Computed values

tetragonal NaAg$_2$AsO$_4$ in I$\bar{4}$2m by hybrid DFT (HSE06) => theoretical band gap 2.23 eV
tetragonal K2ThBr2Cl4 in I4/mmm, no. 139 by hybrid DFT (HSE06) => theoretical band gap 5.76 eV
trigonal RbNiAsBr$_6$ in P312 by hybrid DFT (HSE06) => theoretical band gap 3.32 eV
orthorhombic SrTe$_2$ in Pnma by hybrid DFT (HSE06) => theoretical band gap 0.97 eV
orthorhombic Cs$_7$TaP$_4$ in Pmn2$_1$ by r2SCAN+rVV10 => theoretical band gap 1.20 eV
rhombohedral Al$_3$Te$_4$ in R$\bar{3}$m by r2SCAN+rVV10 => theoretical band gap 0.00 eV
CaAu5In in I-4m2 by hybrid DFT (HSE06) => theoretical band gap 0.00 eV
trigonal InTiTe$_2$ in P$\bar{3}$m1 by hybrid DFT (HSE06) => theoretical band gap 0.00 eV
monoclinic Ti$_6$AuAl$_5$ in P2/m by DFT (r2SCAN) => theoretical band gap 0.00 eV
monoclinic CsCeTiS$_4$ in P2$_1$/m by hybrid DFT (HSE06) => theoretical band gap 3.17 eV
orthorhombic Ba$_2$ZrO$_3$ in Immm by hybrid DFT (HSE06) => theoretical band gap 0.00 eV
rhombohedral CsTlPb$_2$Br$_6$ in R3 by hybrid DFT (HSE06) => theoretical band gap 2.93 eV
orthorhombic La$_2$MgZnSe$_5$ in Cmc2$_1$ by hybrid DFT (HSE06) => theoretical band gap 1.72 eV
monoclinic Rb$_2$AgYCl$_6$ in P2$_1$/c by hybrid DFT (HSE06) => theoretical band gap 5.29 eV
trigonal Ta$_3$SeBr$_6$Cl in P3m1 by hybrid DFT (HSE06) => theoretical band gap 1.53 eV
monoclinic La$_3$YSc$_4$O$_{12}$ in Pm by hybrid DFT (HSE06) => theoretical band gap 5.92 eV